Calculated properties

Formula & Space group & Method & Remark & min. optical phonon freq. at Γ (imag. as negative) [cm^-1] \\
\hline
Nb5Ni & Cmmm, no. 65 & GGA-PBEsol & - & 99.20 \\
Sr2MnTeO6 & I4/m, no. 87 & GGA-PBEsol & not the ground state & -44.37 \\
CaRuB & P4/nmm, no. 129 & GGA-PBEsol & - & 94.79 \\
Hf3Ir3GaGe2 & P-62m, no. 189 & GGA-PBEsol & - & -41.76 \\
BiSeI & P2_1/m, no. 11 & rVV10 & - & 37.77 \\
SrLaPt2P2 & P-3m1 & GGA-PBEsol & - & 67.52 \\
GaAl3N2P2 & P3m1 & GGA-PBEsol & - & 73.24 \\
HfSn3S4Se4 & Cm, no. 8 & MACE-MPA-0+D3(BJ) (machine-learned potential) & - & 54.38 \\
CoCu6Al & R-3m & SevenNet-l3i5 (machine-learned potential) & - & 82.67 \\
Ti2WNi & P4/mmm, no. 123 & GGA-PBEsol & - & 149.4 \\
ScRh2Si & I4/mmm, no. 139 & GGA-PBEsol & - & 124.6 \\
AuSbTe & C2/c & PET-OMAD-S (machine-learned potential) & doubtful: it relaxed to a cell whose proportions differ from the given one's by over 8% & 35.16 \\
Ti2PdZn & I4/mmm, no. 139 & GGA-PBEsol & - & 133.9 \\
Bi2InS4I & C2/m, no. 12 & GGA-PBEsol & - & 33.87 \\
Ag5Cu2 & C2/m, no. 12 & GGA-PBEsol & - & 77.35 \\
MgCu2Zn4 & I4/mmm & GGA-PBEsol & - & 82.23 \\
TaV2Co5 & I4/mmm, no. 139 & GGA-PBEsol & - & 143.5 \\
V4Pd & Fmmm, no. 69 & PET-OMat-S (machine-learned potential) & - & 22.07 \\
ZrCoSi & P2_1/m, no. 11 & GGA-PBEsol & - & 101.5 \\
V2WB6 & P6/mmm & MACE-MPA-0 (machine-learned potential) & - & 172.8 \\
Ir7Rh2 & P-31m, no. 162 & GGA-PBEsol & - & 101.6 \\
Sn2GeSi2 & C2/m & MACE-MPA-0 (machine-learned potential) & - & 43.60 \\
Pt7Ni4 & P-1, no. 2 & SevenNet-0 (machine-learned potential) & - & 49.71 \\
Mg4MnPd5 & P4/mmm, no. 123 & SevenNet-l3i5 (machine-learned potential) & not the ground state & 41.77 \\